First-principles data

With r2SCAN meta-GGA, we obtain for VMnIrZn (F-43m) a net magnetic moment of 0.56 μB per atom.
Calculations on Sr$_{8}$CoFe$_{7}$O$_{24}$ (Pm-3m) with r²SCAN+U yield a net magnetic moment of 0.78 μB per atom.
With r²SCAN+U, we obtain for MnSnSbO$_{6}$ (C2/c) a net magnetic moment of 0.44 μB per atom.
With r2SCAN meta-GGA, we obtain for Nb$_{3}$Ru$_{4}$Ga (R-3m) a net magnetic moment of 0.05 μB per atom.
With r2SCAN meta-GGA, we obtain for Na$_{2}$Cr$_{2}$TaSe$_{6}$ (C2/m) a net magnetic moment of 0.64 μB per atom.
Calculations on CeNiH4 (P21/m) with r2SCAN meta-GGA yield a net magnetic moment of 0.17 μB per atom.
With r2SCAN meta-GGA, we obtain for Ce$_{3}$Rh$_{3}$Si$_{2}$ (Pnma) a net magnetic moment of 0.35 μB per atom.
With r2SCAN meta-GGA, we obtain for Bi14WO24 (I4/m) a net magnetic moment of 0.00 μB per atom.
With r²SCAN+U, we obtain for KNpSnBr$_{6}$ (P-31c) a net magnetic moment of 0.44 μB per atom.
Calculations on Ti$_{5}$FeZn$_{4}$ (P4/mmm) with r2SCAN meta-GGA yield a net magnetic moment of 0.04 μB per atom.
Calculations on Fe2Co2Ni3 (C2/m) with r2SCAN meta-GGA yield a net magnetic moment of 1.64 μB per atom.
With r²SCAN+rVV10, we obtain for Sr$_{4}$BiAsN (Cmcm) a net magnetic moment of 0.06 μB per atom.
Calculations on HgNiO (Cmmm) with r2SCAN meta-GGA yield a net magnetic moment of 0.43 μB per atom.
Calculations on BaUTe4 (C2/m) with r²SCAN+rVV10 yield a net magnetic moment of 0.38 μB per atom.
With r2SCAN meta-GGA, we obtain for BaRhSbO$_{6}$ (P312) a net magnetic moment of 0.00 μB per atom.
Calculations on Sr2MgSbO6 (Fm-3m) with r2SCAN meta-GGA yield a net magnetic moment of 0.10 μB per atom.
With r2SCAN meta-GGA, we obtain for TiNb$_{2}$Mo (Fm-3m) a net magnetic moment of 0.00 μB per atom.
With r2SCAN meta-GGA, we obtain for Mg$_{14}$VZn (Amm2) a net magnetic moment of 0.00 μB per atom.
With r²SCAN+U, we obtain for Pb$_{3}$CuGe$_{5}$O$_{14}$ (C2/c) a net magnetic moment of 0.04 μB per atom.
With r²SCAN+rVV10, we obtain for C$_{12}$H$_{8}$MnN$_{6}$O$_{5}$ (P-1) a net magnetic moment of 0.00 μB per atom.
Calculations on ScMg$_{3}$ (Pm-3m) with r2SCAN meta-GGA yield a net magnetic moment of 0.00 μB per atom.
With r²SCAN+rVV10, we obtain for rhenium tribromide (ReBr$_{3}$) (R-3m) a net magnetic moment of 0.00 μB per atom.
With r2SCAN meta-GGA, we obtain for Ta$_{2}$Cr (Cmcm) a net magnetic moment of 0.00 μB per atom.
With r2SCAN meta-GGA, we obtain for La$_{2}$CoRhSi$_{4}$ (Amm2) a net magnetic moment of 0.00 μB per atom.
With r²SCAN+rVV10, we obtain for KTi2Se4 (P2/m) a net magnetic moment of 0.14 μB per atom.
With r2SCAN meta-GGA, we obtain for LaCu (Cmcm) a net magnetic moment of 0.08 μB per atom.
With r²SCAN+U, we obtain for CrPaTiO$_{6}$ (P-31c) a net magnetic moment of 0.33 μB per atom.
Calculations on CdMnIn$_{4}$Se$_{8}$ (P-4) with r²SCAN+rVV10 yield a net magnetic moment of 0.00 μB per atom.
With r²SCAN+U, we obtain for MgAlVO$_{4}$ (Imma) a net magnetic moment of 0.00 μB per atom.
With r²SCAN+rVV10, we obtain for C2H12Cl4N4O2OsS2 (P-4) a net magnetic moment of 0.00 μB per atom.
Calculations on Fe(HF$_{2}$)F$_{2}$ (C2/c) with r²SCAN+U+rVV10 yield a net magnetic moment of 0.00 μB per atom.
Calculations on Ni$_{12}$Al$_{4}$C (P4/mmm) with r2SCAN meta-GGA yield a net magnetic moment of 0.12 μB per atom.